Computed values

r2SCAN on r2SCAN+rVV10 geometries run on free-standing (101) slab of polar orthorhombic (Pca21) HfO2 with 4 cation layers, polar axis c, 1×2 cell, with 1 × (O²⁻ added on the positive face and O²⁻ taken off on the negative face) per 73 Å² cell (remark: not checked against measurements; it may have no barrier to the lower form; only metastable) finished: E_surf (mean of both faces) = 1.87 J m⁻², E − E(bulk monoclinic P21/c) = 1121.3 meV per cation, energy change ΔE on adding charges to the faces of the bare film, per pair (negative if exothermic) = -0.731 eV, E_vac(P+ face) − E_vac(P− face) = -0.02 eV
r2SCAN on r2SCAN+rVV10 geometries run on M-phase (P21/c) Hf0.5Zr0.5O2 (001) film with 6 layers of metal ions and vacuum on both sides, Hf and Zr in alternate planes, with 2 × (O replaced by NH) on each face per 27 Å² cell (remark: not checked against measurements) finished: E_surf (mean of both faces, relative to the crystal and free NH3 and H2O at 0 K) = 2.96 J m⁻², energy with respect to the bulk monoclinic (P21/c) phase and isolated NH3 and H2O molecules at 0 K = 818.0 meV per cation, energy of the parent bulk crystal relative to the bulk monoclinic (P21/c) phase = 0.3 meV per cation, formation energy per NH replacing one O of the pristine slab, using NH3 and producing H2O (negative if favorable) = 1.067 eV
PBEsol in Quantum ESPRESSO on r2SCAN+rVV10 geometries run on a free-standing (010) film of 6 cation layers cut from antipolar orthorhombic (Pbca) ZrO2, indexed on a 10.1 × 5.3 × 5.1 Å cell, at -3% biaxial strain, bare (remark: not checked against measurements) finished: E_surf (mean of both faces, relative to the equally strained crystal) = 1.76 J m⁻²